Compound  Symmetry  System  Functional  Calculated widest band gap in the vicinity of the Fermi level [eV]  Calculated electronic gap between occupied and empty levels [eV]
HgZn<sub>3</sub>Te<sub>4</sub>  #31  Bi<sub>Hg</sub>, 1 in 4  DFT-LDA  0.624  0.000
Sb<sub>3</sub>AsS<sub>6</sub>  -  isolated sheet  TASK  1.575  1.575
YSeO<sub>3</sub>F  #14  -  hybrid DFT (HSE06)  5.904  5.904
LiCd2InTe4  I-42m  Mg substituting for In, 1 in 4  PBEsol+D3  1.326  0.000